[PBEsol] ZnCdSeTe (R3m, rhombohedral): computed max. energy gap near EF = 0.496 eV, computed energy gap between occupied and unoccupied states = 0.496 eV
[r²SCAN+rVV10] 3R-WS2 (R3m), sheet, 2 layers: computed smallest direct gap = 1.970 eV [observed: bulk WS2 (3R, R3m): smallest direct gap = 2.06 eV (77 K, A exciton transition energy, exciton binding not added)]
[PET-OMAD-S (machine-learned potential)] TaSiC₂ (P3m1, trigonal): Voigt–Reuss–Hill shear modulus = 86.50 GPa, Young's modulus E in the Hill approximation = 227.8 GPa, C11 = 357.7 GPa, C12 = 117.2 GPa, C13 = 131.3 GPa, C33 = 398.3 GPa
[MACE-MPA-0 (machine-learned potential)] (112̄0)-oriented Cd₂ZnSe₂Te surface (P3m1, trigonal), 6.6 Å thick: surface energy σ = 0.26 J/m^2
[PBEsol] Ti₂NbHfO₈ (P1, triclinic), neutral Tiᵢ, supercell of 36 atoms: density of states within about 0.4 eV of the Fermi energy = 0.370 states/eV per atom
[PBEsol] (110)-oriented chalcopyrite MgGeAs₂ surface, 4.2 Å thick: E_vac − E_VBM = 5.41 eV
[PBE+D3(BJ)] ordered W₀.₅Mo₀.₅S₂ (Pm, monoclinic), neutral v_{S} (site 2 of 4), 36-atom simulation cell, with respect to the elemental phases: formation energy E_f = 3.27 eV
[r2SCAN] ordered Ba₀.₁Sr₀.₁Ca₀.₈ (P4/m, tetragonal), neutral Hᵢ, 30-atom simulation cell, with respect to the elemental phases (remark: doubtful: it includes the strain energy of another functional's geometry): formation energy E_f = -0.74 eV
[PBE] AgCuS (Cmcm), (100) surface, 3.9 Å film: conduction band minimum below the vacuum level = 2.96 eV
[PBE+D3(BJ)] B2 CsBr: Voigt–Reuss–Hill shear modulus = 8.90 GPa, Young's modulus E in the Hill approximation = 22.27 GPa, C11 = 29.98 GPa, C12 = 7.44 GPa, C44 = 7.59 GPa, Poisson's ratio (Hill) = 0.252 [observed: shear modulus = 8.84 GPa (CsCl structure, 293 K, Hill average of single-crystal constants, ultrasonic pulse), Young's modulus = 22 GPa, C11 = 30 GPa (single crystal, 298 K, adiabatic), C12 = 8.07 GPa (CsCl type, single crystal, 298 K), C44 = 7.5 GPa (single crystal, 293 K, ultrasonic), Poisson's ratio = 0.263 (298 K, adiabatic, Hill average of single-crystal elastic constants, ultrasonic)]
[PBEsol] In₄P₂AsSb (Cm, monoclinic): E_f = -0.13 eV/atom
[SevenNet-l3i5 (machine-learned potential)] Ga₄In₂AsP₅ (Cm, monoclinic): Voigt–Reuss–Hill shear modulus = 36.28 GPa, Young's modulus E in the Hill approximation = 91.01 GPa, Γ-point frequency of the computational cell's topmost phonon branch = 339.4 cm^-1, energy of mixing ΔE_mix (reference states: InGa₂P₃ and InGa₂As₃, both in space group Cm) = 2.618 meV atom⁻¹, Poisson's ratio (Hill) = 0.254, Vickers hardness predicted by an empirical model = 5.479 GPa